formula & symmetry & system & theory & remark & result \\
\hline
strontium magnesium germanide (SrMgGe) & Pnma & (100) slab, 11.6 Å thick & SevenNet-0+D3(BJ) (machine-learned potential) & - & surface energy 1.0 J/m2 \\
Magnéli phase Ti$_{5}$O$_{9}$ & - & calcium on the titanium site (site 5 of 6), 1 of 10 replaced & r2SCAN & - & density of states within about 0.4 eV of the Fermi level 0.308 states/eV per atom; spin polarisation near the Fermi level 38.74 %; net spin moment of the cell 1.947 μB; largest spin moment on one atom 0.523 μB \\
bismuth indium selenide (Bi$_{3}$InSe$_{6}$) & Cmc2$_{1}$ & (100) slab, 11.5 Å thick & r2SCAN & - & surface energy 0.2 J/m2 \\
Mg4HfAg5 & P4/mmm & - & HSE06 & - & calculated band gap 0.0 eV \\
L10 CoPt & P4/mmm & - & PBEsol+DMFT & - & largest lasting moment of a d shell in the paramagnet 1.232 μB; largest instantaneous moment of a d shell 1.783 μB; mass enhancement of the quasiparticles 2.757 \\
PdS & P42/mmc & (101) surface, 12.1 Å film & r2SCAN+rVV10 & - & electron affinity 5.4 eV \\
RuRh intermetallic & P$\bar{3}$m1 & (10$\bar{1}$1) slab, 9.0 Å thick & HISS & - & work function 4.6 eV \\
CaTiF6 & Fm-3m & - & HSE12s & - & calculated band gap 7.7 eV \\
platinum gold boride (PtAuB$_{2}$) & F222 & - & MVS & doubtful & extinction coefficient at 589 nm 1.768 \\
VMo$_{4}$ intermetallic & C2/m & (001) slab, 5.3 Å thick & HSE06 & - & density of states within about 0.2 eV of the Fermi level 0.635 states/eV per atom \\
orthorhombic KCNS(010) surface & - & 9.9 Å thick & PBEsol & - & ionization energy 6.0 eV \\
barium lead hafnium oxide (Ba$_{4}$Pb$_{2}$HfO$_{8}$) & I4/mmm & - & SevenNet-0 (machine-learned potential) & - & elastic Debye temperature 267.4 K \\